First-principles data

Li3ReH6 (Cmc21) by r2SCAN + SOC -> valence spin splitting 13 meV, valence spin splitting coefficient α 0.13 eV Å, conduction spin splitting 47 meV, conduction spin splitting coefficient α 0.41 eV Å
monoclinic Rb2CaThSe4 (P2/m) by r2SCAN + SOC -> valence spin splitting 0.00 meV, valence spin splitting coefficient α 0.00 eV Å, conduction spin splitting 0.00 meV, conduction spin splitting coefficient α 0.00 eV Å
tetragonal Ag2CuAsS4 (I-4) by r2SCAN + SOC -> valence spin splitting 6 meV, valence spin splitting coefficient α 0.25 eV Å, conduction spin splitting 0.00 meV
cubic Ag3AuSe2 (I4_132) by r2SCAN + SOC -> valence spin splitting 28 meV, conduction spin splitting 0.00 meV, conduction spin splitting coefficient α 0.08 eV Å
monoclinic C7H5KOS (C2/c) by r2SCAN + SOC -> valence spin splitting 0.00 meV, valence spin splitting coefficient α 0.00 eV Å, conduction spin splitting 0.00 meV, conduction spin splitting coefficient α 0.00 eV Å
orthorhombic ZrSnTe3 (Pnma) by r2SCAN + SOC -> valence spin splitting 0.00 meV, valence spin splitting coefficient α 0.00 eV Å, conduction spin splitting 0.00 meV, conduction spin splitting coefficient α 0.00 eV Å
triclinic C17H11Cl2N3Zn (P-1) by r2SCAN + SOC -> valence spin splitting 0.00 meV, valence spin splitting coefficient α 0.00 eV Å, conduction spin splitting 0.00 meV, conduction spin splitting coefficient α 0.00 eV Å
monoclinic Li5PaO5 (C2/m) by r2SCAN + SOC -> valence spin splitting 0.00 meV, valence spin splitting coefficient α 0.00 eV Å, conduction spin splitting 0.00 meV, conduction spin splitting coefficient α 0.00 eV Å
Li2O2 (Pnma) by r2SCAN + SOC -> valence spin splitting 0.00 meV, valence spin splitting coefficient α 0.00 eV Å, conduction spin splitting 0.00 meV, conduction spin splitting coefficient α 0.00 eV Å
CsNa2Sn2Cl7 (Imm2) by r2SCAN + SOC -> valence spin splitting 11 meV, valence spin splitting coefficient α 0.44 eV Å, conduction spin splitting 150 meV, conduction spin splitting coefficient α 1.9 eV Å
triclinic C24H35I2NO5 (P1) by r2SCAN + SOC -> valence spin splitting 19 meV, valence spin splitting coefficient α 0.13 eV Å, conduction spin splitting 6 meV, conduction spin splitting coefficient α 0.08 eV Å
tetragonal Tl2CdSiTe4 (I-42m) by r2SCAN + SOC -> valence spin splitting 0.00 meV, valence spin splitting coefficient α 0.07 eV Å, conduction spin splitting 1 meV
orthorhombic Na2PbI4 (Cmmm) by r2SCAN + SOC -> valence spin splitting 0.00 meV, valence spin splitting coefficient α 0.00 eV Å, conduction spin splitting 0.00 meV, conduction spin splitting coefficient α 0.00 eV Å
tetragonal LiBiPt2O4 (P4/nmm) by r2SCAN + SOC -> valence spin splitting 0.00 meV, valence spin splitting coefficient α 0.00 eV Å, conduction spin splitting 0.00 meV, conduction spin splitting coefficient α 0.00 eV Å
monoclinic C2H9Ag2N2S3Sb (Pc) by r2SCAN + SOC -> valence spin splitting 8 meV, conduction spin splitting 25 meV
orthorhombic Li2SiTe3 (Cmc2_1) by r2SCAN + SOC -> valence spin splitting 18 meV, valence spin splitting coefficient α 0.28 eV Å, conduction spin splitting 9 meV
tetragonal BaAl2Te4 (I422) by r2SCAN + SOC -> valence spin splitting 0.00 meV, valence spin splitting coefficient α 0.09 eV Å, conduction spin splitting 0.00 meV
tetragonal MgP4 (P4_12_12) by r2SCAN + SOC -> valence spin splitting 8 meV, valence spin splitting coefficient α 0.06 eV Å, conduction spin splitting 3 meV
K3TaTe3S (R3m) by r2SCAN + SOC -> valence spin splitting 0.00 meV, conduction spin splitting 0.00 meV
monoclinic Na2W4O13 (C2/m) by r2SCAN + SOC -> valence spin splitting 0.00 meV, valence spin splitting coefficient α 0.00 eV Å, conduction spin splitting 0.00 meV, conduction spin splitting coefficient α 0.00 eV Å
Na2HgGeO4 (Pmn21) by r2SCAN + SOC -> valence spin splitting 67 meV, valence spin splitting coefficient α 0.35 eV Å, conduction spin splitting 0.00 meV
C6H18N16O6 (P-1) by r2SCAN + SOC -> valence spin splitting 0.00 meV, valence spin splitting coefficient α 0.00 eV Å, conduction spin splitting 0.00 meV, conduction spin splitting coefficient α 0.00 eV Å
monoclinic Rb2SrCaBr6 (P2_1/c) by r2SCAN + SOC -> valence spin splitting 0.00 meV, valence spin splitting coefficient α 0.00 eV Å, conduction spin splitting 0.00 meV, conduction spin splitting coefficient α 0.00 eV Å
rhombohedral Na2PbGeBr6 (R3) by r2SCAN + SOC -> valence spin splitting 8 meV, valence spin splitting coefficient α 0.31 eV Å, conduction spin splitting 110 meV, conduction spin splitting coefficient α 0.95 eV Å